According to r²SCAN, Co<sub>2</sub>PdPtSi<sub>2</sub> in P4mm has a 3p orbital population per Si atom (occupied states) of 2.9 and an occupied Si 3p band center relative to the Fermi level of -4.55 eV.
According to r²SCAN, SrIr<sub>6</sub>SiAs<sub>3</sub> in P-6m2 has a 4p orbital population per As atom (occupied states) of 3.5 and an occupied As 4p band center relative to the Fermi level of -5.37 eV.
At the r²SCAN level, Tl<sub>2</sub>ScNb<sub>6</sub>Cl<sub>18</sub> in R-3 shows a 6s orbital population per Tl atom (occupied states) of 2.0, a VBM-referenced center of mass of the occupied Tl 6s partial DOS of -6.04 eV, a 6p orbital population per Tl atom (occupied states) of 0.5, a VBM-referenced center of mass of the occupied Tl 6p partial DOS of -5.45 eV, a 3d orbital population per Sc atom (occupied states) of 1.4 and a 4d orbital population per Nb atom (occupied states) of 3.7.
At the r²SCAN level, Cs<sub>2</sub>PtU<sub>3</sub>O<sub>12</sub> in R-3m shows a 5f orbital population per U atom (occupied states) of 2.4, a VBM-referenced center of mass of the occupied U 5f partial DOS of -2.45 eV, a 2p orbital population per O atom (occupied states) of 4.6 and a VBM-referenced center of mass of the occupied O 2p partial DOS of -2.76 eV.